r²SCAN predicts that Pb$_5$Sn$_2$Se$_7$ [Immm] (Immm-ordered, unlike-pair fraction 48%) has an energy difference ΔE with respect to the Immm arrangement having 43% dissimilar-atom pairs of 0.145 meV atom⁻¹.